Q: What does r²SCAN+rVV10 give for monoclinic C14H6Cl2F4N6 in P21/c?
A: The mean atoms-in-molecules (AIM) charge on C is 0.52 e, the mean atoms-in-molecules (AIM) charge on H is 0.27 e, the mean atoms-in-molecules (AIM) charge on N is -0.97 e, the mean atoms-in-molecules (AIM) charge on Cl is -0.20 e and the mean atoms-in-molecules (AIM) charge on F is -0.67 e.

Q: What does r²SCAN+rVV10 give for monoclinic Au2SbS2 in C2/m?
A: The average electron effective mass is 0.30 m_e.

Task: estimate the r²SCAN+U+rVV10 result for Cs2RbMoBr6 in Fm-3m.
Answer: shortest Mo–Br distance 2.61 Å, shortest Rb–Br distance 3.15 Å and shortest Cs–Br distance 4.08 Å

Task: estimate the r2SCAN result for cubic Cu3Li4KF12 in Im-3.
Answer: copper 3d density of states at the Fermi energy per eV per copper atom 2.33 and fluorine 2p density of states at the Fermi energy per eV per fluorine atom 0.66